Computed values

Q: What does RPBE give for interstitial Al in Pt2Al3 (space group P-3m1) (remark: not checked against measurements)?
A: The effective energy of formation of the defect at 300 °C, stoichiometric crystal is 1.36 eV.

Q: What does transition-state theory on optB88-vdW//r²SCAN+rVV10 give for (ethylcyclopentadienyl)(pyrrolyl)ruthenium adsorbed on a full inhibitor layer of acetic acid (bound by AcOH + OH* → C2H3O2* + H2O; 3.4 per nm²), less one molecule per cell, on amorphous SiO$_2$ with 4.1×10¹⁴ OH/cm² (1.45 nm² surface unit cell, gas-phase pressure of 10 Pa) (remark: not checked against measurements; one patch of a glass that a learned potential made; the slab has a lower form; with estimated vibrations)?
A: The log10(equilibrium coverage) of the molecularly adsorbed species at 250 °C, as a fraction of sites and with reactions neglected is -2.3.

Task: estimate the r²SCAN result for the screw-oriented perfect dislocation in AsIn (space group #216) (b = 1/2⟨110⟩, line direction ⟨110⟩, lowest-energy core found, periodic dislocation dipole, core separation 21 Å) (remark: not checked against measurements).
Answer: lower end of the bond-angle range in the core region 88 degrees, largest bond angle in the core 129 degrees, min. ΔV$_{Voronoi}$/V$_{bulk}$ at the core -4.5 % and upper limit of the per-atom Voronoi volume change with respect to the perfect crystal, core region 8.7 %

Q: What does ωB97M-V//ωB97X-D3(BJ) give for the gas-phase protolysis RuCp2 + CH3OH → Ru(CH3O)Cp + CpH (remark: this method missed its lab check on transition metals' reaction enthalpies)?
A: The ΔH$_{rxn}$ at 298 K is 257.6 kJ/mol, the ΔG$_{rxn}$ (100 °C, 1 bar) is 233.1 kJ/mol, the ΔG$_{rxn}$ (200 °C, 1 bar) is 227.3 kJ/mol, the ΔG$_{rxn}$ (300 °C, 1 bar) is 221.7 kJ/mol and the ΔG$_{rxn}$ (400 °C, 1 bar) is 216.2 kJ/mol.

Q: What does optB88-vdW//rev-vdW-DF2 give for the splitting of cyclo[CCCH$_2$CHCHCHCHCH] into cyclo[CCCHCHCHCHCHCH] and atomic hydrogen on silicon-terminated IrSi(011) (all species adsorbed, axes b < a < c) (remark: not checked against measurements)?
A: The energy of reaction with all species adsorbed separately is 0.72 eV.

Q: What does r²SCAN+rVV10 give for wurtzite GaN with B on 4.17% of the cation sites ((0001) film at +1% biaxial strain, one quasi-random Ga46B2N48 cell, single domain)?
A: The e33 (clamped-ion) is -0.83 C/m², the internal-strain contribution to the piezoelectric constant e33 is 1.69 C/m² and the clamped-ion C33 is 462 GPa.

Task: estimate the PBEsol (partly with r²SCAN force constants) + T-matrix and Boltzmann transport result for B at the P position in zinc-blende AlP (space group #216) (charge state -2, free-carrier scattering neglected) (remark: the same calculation in r2SCAN missed its lab check on dopants that give free carriers; the defect's scattering is probably a little low).
Answer: lattice heat conductivity for 1 × 10¹⁷ defects per cubic centimetre at 300 K 82.6 W/m-K, κ$_L$ at 300 K with 1 × 10¹⁸ defects/cm³ 82.4 W/m-K, κ$_{ph}$ (T = 300 K, n$_{def}$ = 1 × 10¹⁹ cm⁻³) 80.3 W/m-K, κ$_L$ at 300 K with 1 × 10²⁰ defects/cm³ 67.0 W/m-K and lattice thermal conductivity κ$_L$ (300 K, 1e21 defects/cm³) 36.6 W/m-K

Task: estimate the B3LYP-D4/C-PCM result for the third transition state in the aqueous cleavage of the Si-O bond of Si(OH)3-OSiF3 (a cluster model of SiO2) by water (3 further explicit waters, in pure water, associative path; at this point: Si-O breaks).
Answer: silicon–oxygen separation along the bond to the leaving group 2.267 Å and imaginary frequency magnitude 174 cm⁻¹